vdW-DF-cx gives Nb₇Si (I4/mmm, tetragonal) (remark: doubtful: it includes the strain energy of another functional's geometry) an enthalpy of formation of -0.10 eV atom⁻¹.